Crystal	Case	Method	Remark	Principal ¹H hyperfine value (smallest in size) [MHz]	Principal ¹H hyperfine value (middle in size) [MHz]	Principal ¹H hyperfine value (largest in size) [MHz]
alpha-quartz silica	As_{Si}-H_{i}, charge -1, spin 1/2, about C1 symmetry, nucleus: H with 1 O at 0.97 Å, part of the defect, 2.55 Å from the atom with the most spin	HSE06	this charge is never the stable one	-2.81	-5.33	7.78